First-principles data

At the DFT-PBEsol level, Pd3Ni4 intermetallic (R-3m, #166) (ISPIN = 1) shows a volume of 12 Å³/atom.